Computed values

DFT-HSE06 gives chalcopyrite CdSnP$_2$ (space group I$\bar{4}$2d) a net spin moment of 0.00 Bohr magnetons per atom.